Within r2SCAN, the (10$\bar{1}$3) facet of hexagonal magnesium diboride is found to have a surface energy of 2.0 J/m2.
Within r2SCAN+rVV10, the (100) facet of Ca$_7$Tl$_2$AlO$_2$ (No. 38) is found to have a surface energy of 1.0 J/m2.
Within r2SCAN, the (100) facet of Ti$_2$NbBi (No. 131) is found to have a surface energy of 1.5 J/m2.
The (211) facet of Nb (niobium) (No. 229) was studied in r2SCAN, where its surface energy equals 2.5 J/m2. Experiment gives Nb (Im-3m) a mean surface energy of 2.1 J/m² (high temperature, printed temperature unit doubtful).
Within r2SCAN, the (110) surface of Al11Se16 (P-4m2) is found to have a surface energy of 0.2 J/m2.
an AsClF2(120) slab (Ama2) was studied in r2SCAN, where its surface energy equals 0.1 J/m2.
The (112) facet of Pt$_5$ZnP (No. 123) was studied in r2SCAN, where its surface energy equals 1.6 J/m2.
The (012) facet of CaLaMgTaO$_6$ (No. 4) was studied in r2SCAN, where its surface energy equals 1.5 J/m2.
The (10$\bar{1}$) facet of GaV$_3$O$_9$ (No. 15) was studied in r2SCAN, where its surface energy equals 0.5 J/m2.
Within r2SCAN, the (010) surface of NbSbO5 (C2/c) is found to have a surface energy of 0.9 J/m2.
The (10$\bar{1}$1) facet of SrAlGe (No. 187) was studied in r2SCAN, where its surface energy equals 0.7 J/m2.
Within r2SCAN+rVV10, the (001) facet of Ba(O$_2$)$_2$ (barium superoxide) (No. 15) is found to have a surface energy of 0.4 J/m2.